Sn2ZrPtS8, sheet
functional: RPBE
remark: doubtful: it includes the strain energy of another functional's geometry
ΔE_mix vs. isostructural 2D SnPtS₄ and 2D SnZrS₄: 30.34 meV atom⁻¹